Calculated properties

Formula & Case & Method & Remark & Result \\
\hline
Mg impurity at the Σ9 (114)[1$\bar{1}$0] symmetric tilt grain boundary in body-centered cubic Mo & areal solute density 1/0.84 nm⁻² & r2SCAN & not checked against measurements & ΔE$_{seg}$,FS from substitutional bulk Mo, minimum-energy site on either fracture surface, negative if bound -2.08 eV \\
sulfur at the coincidence-lattice interface of molybdenum (110) with the (0001) face of β-phase Si$_{3}$N$_{4}$ & one solute atom per 1.05 nm², with Si$_{3}$N$_{4}$ strained 3.6% and 1.5% to fit a 15:2 surface-cell match at 19.5° rotation & r2SCAN & not checked against measurements; an idealized interface, with no sites tried inside the Si3N4; the fracture surfaces are metastable & free-surface segregation energy of a solute from a substitutional site in bulk Mo to the Mo fracture surface (negative if bound) -4.70 eV \\
F at the Mo(001)/TiN(001) coincidence interface & one solute atom per 0.79 nm², with TiN strained -0.7% and -0.7% to fit a 8:9 surface-cell match at 45° rotation & r2SCAN & not checked against measurements; an idealized interface, with no sites tried inside the TiN & free-surface segregation energy of a solute from a substitutional site in bulk Mo to the Mo fracture surface (negative if bound) -5.95 eV \\
Nb segregant at the Ta-terminated Mo(110)/WC-type TaN(0001) coincidence interface & one solute atom per 1.05 nm², with TaN strained 1.4% and -0.7% to fit a 15:14 surface-cell match at 0.4° rotation & r2SCAN & not checked against measurements; an idealized interface, with no sites tried inside the TaN; the host has moments that may be an artifact & surface segregation energy E$_{seg}$^surf relative to substitution in bulk Mo, solute on the TaN fracture surface (negative if bound) 0.86 eV \\